crystal & system & functional & remark & valence band edge relative to the wurtzite VBM, with levels aligned at the anions [eV] & ΔCBM vs. wurtzite, anion alignment [eV] \\
\hline
layered hexagonal (held flat) ZnO with La on 8.33% of the cation sites and compensating vacancies on 4.17% of the cation sites & stress-free, one quasi-random Zn42La4O48 cell & HSE06 on r2SCAN+rVV10 geometries & not checked against measurements & 0.25 & -0.04 \\